crystal  symmetry  case  method  result
BiLiTe2  R-3m  -  rev-vdW-DF2  ρ 6.69 g/cm^3; formation energy with respect to competing phases 4 meV/atom
Lu2NbO5(OH)  P1  no spin  r2SCAN meta-GGA  ρ 8.03 g/cm^3; E_coh per atom 6.61 eV/atom
TlP6Cl  Cc  -  r2SCAN meta-GGA  ρ 3.70 g/cm^3; formation energy with respect to competing phases 34 meV/atom; E_coh per atom 3.22 eV/atom
NiNa2C2  P-3m1  -  r2SCAN+rVV10  ρ 2.60 g/cm^3; formation energy with respect to competing phases 103 meV/atom; E_coh per atom 4.42 eV/atom
Si3Br2Cl5  P-1  -  r2SCAN+D4  ρ 2.49 g/cm^3; formation energy with respect to competing phases 193 meV/atom
VPbAgO4  P-1  -  r2SCAN meta-GGA  ρ 5.30 g/cm^3; formation energy with respect to competing phases 48 meV/atom; E_coh per atom 4.82 eV/atom
SnZrS4  P-3m1  -  r2SCAN+rVV10  ρ 4.09 g/cm^3; E_coh per atom 4.78 eV/atom
OsYSi  Pnma  -  r2SCAN meta-GGA  ρ 9.51 g/cm^3; E_coh per atom 6.37 eV/atom; density of states at the Fermi energy 0.83 per eV per atom